## near-interface hydrogen interstitial in a-Al₂O₃/ML-MoS₂, ML MoS₂, d = 0.4 Å from interface 2, coordinated by 1 O for q = +1 and by 1 Al for q = -1
HSE06+D3(BJ) results
remark: one site in one model; shallow levels aren't counted; its depth differs with its charge
stable charge state with the Fermi level at the VBM of monolayer MoS₂: 1 e
ground-state defect charge q with ε_F at the monolayer MoS₂ conduction-band minimum: -1 e